rev-vdW-DF2//r²SCAN+rVV10 gives the reaction HfCl4 → HfCl3* + Cl* at a full inhibitor layer of butanethiol (bound by BuSH → C4H9S* + ½ H2; 6.1 per nm²), less one molecule per cell, on bare W(110) surface (1.48 nm² of surface per supercell) (remark: not checked against measurements; the inhibitors move aside, over an unknown barrier; the reference layer relaxed to a lower form; the top may be a constrained point on the way into the layer; the top of the way in, as none of the reaction's own was located) a transition-state energy relative to the separated reactants of 0.74 eV and a TS energy on the inhibited surface relative to that on the uninhibited surface, each at its best site of 3.36 eV.
transition-state theory on r²SCAN+rVV10 gives the reaction [C5H7O2]* + Ru(tmm)(CO)3 → [C5H7O2]Ru(tmm)(CO)2* + CO (Ru(tmm)(CO)3 = tricarbonyl(trimethylenemethane)ruthenium) at a full inhibitor layer of acetylacetone (enol) (bound by Hacac → C5H7O2* + ½ H2; 2.5 per nm²), less one molecule per cell, on bare Ru(0001) surface (supercell area 1.57 nm², p_gas = 10 Pa) (remark: not checked against measurements; a higher saddle may lie on the way; from a constrained structure, not a true saddle; other bonds change too; the top may be a constrained point on the way into the layer; with estimated vibrations) a log10(r_net / s⁻¹) per site at 150 °C, competing reactions neglected of 1.9, a log10(r_net / s⁻¹) per site at 250 °C, competing reactions neglected of 1.4 and a log10(r_net / s⁻¹) per site at 350 °C, competing reactions neglected of 1.1.
transition-state theory on r²SCAN+rVV10 gives diethylzinc adsorbed on a full inhibitor layer of butanethiol (bound by BuSH + OH* → C4H9S* + H2O; 3.3 per nm²) on amorphous HfO2 with 6.7 OH per nm² (1.19 nm² cell) (remark: not checked against measurements; one patch of a glass that a learned potential made; with estimated vibrations) an Arrhenius activation energy Ea,des for desorption of the intact molecule, T = 250 °C of 0.67 eV, a log10 of the prefactor of molecular desorption in s⁻¹ at 250 °C of 18.4, a log10 of the rate coefficient for molecular desorption in s⁻¹ at 150 °C of 10.4, a log10 of the rate coefficient for molecular desorption in s⁻¹ at 250 °C of 12.0 and a log10 of the rate coefficient for molecular desorption in s⁻¹ at 350 °C of 13.0.
transition-state theory on rev-vdW-DF2//r²SCAN+rVV10 predicts that bis(ethylcyclopentadienyl)ruthenium adsorbed on a full inhibitor layer of 3-hexyne (bound by hexyne + H* → C6H11*; 3.1 per nm²) on TiN(111) with θ(O) = 1 at the next N sites and θ(H) = 1/3 on top of the O (supercell area 1.62 nm², p_gas = 10 Pa) (remark: not checked against measurements; with estimated vibrations) has a lg θeq for molecular adsorption at 250 °C, with no reactions considered of -9.6.
optB88-vdW//r²SCAN+rVV10 gives the reaction Mo(C6H6)(C6H6·H)* + H2 → MoH(C6H6)(C6H6·H)* + H* (with that H on an atom that held the fragment) on β-Si3N4(0001) with 6.0 OH and 6.0 NH per nm², carrying the product of O-H* + Mo(C6H6)2 → O-Mo(C6H6)(C6H6·H)* (1.50 nm² of surface per supercell) (remark: not checked against measurements; a product has no bond to the surface, and might desorb; other bonds change too; the slab has a lower form) a reaction energy from the separated reactants to the adsorbed products of -0.34 eV.
transition-state theory on optB88-vdW//r²SCAN+rVV10 predicts that tricarbonyl(trimethylenemethane)ruthenium adsorbed on a full inhibitor layer of 1,3-diisopropylimidazol-2-ylidene (bound by IiPr → IiPr*; 1.3 per nm²) on bare Cu(111) surface (supercell area 1.48 nm², p_gas = 10 Pa) (remark: not checked against measurements; with estimated vibrations) has a lg θeq for molecular adsorption at 250 °C, with no reactions considered of -8.3.
transition-state theory on optB88-vdW//r²SCAN+rVV10 predicts that the reaction Ru(EtCp)2 → C14H17Ru* + H* (by C-H scission; Ru(EtCp)2 = bis(ethylcyclopentadienyl)ruthenium) at a full inhibitor layer of (dimethylamino)trimethylsilane (bound by SiMe3(NMe2) → SiC5H14N* + ½ H2; 2.0 per nm²) on bare Rh(111) (0.99 nm² cell, gas at 10 Pa) (remark: not checked against measurements; crowded by its periodic images; its electronic state is in doubt; r2SCAN+rVV10's magnetism here may be an artefact; with estimated vibrations) has an Arrhenius activation energy of the surface reaction starting from the adsorbed state at 250 °C of 1.00 eV and a log10(k/s⁻¹) from the adsorbed state at 250 °C of 3.4.
RPBE//r²SCAN+rVV10 gives the reaction Ru(cymene)(chd) → Ru(chd)* + cymene* (Ru(cymene)(chd) = (1,3-cyclohexadiene)(p-cymene)ruthenium) on bare Mo(110) surface (1.12 nm² of surface per supercell) (remark: r2SCAN+rVV10 missed its lab check on barriers; a higher saddle may lie on the way; crowded by its periodic images; the adsorbed molecule has a nearly broken bond) an Ea from the adsorbed state of 1.22 eV.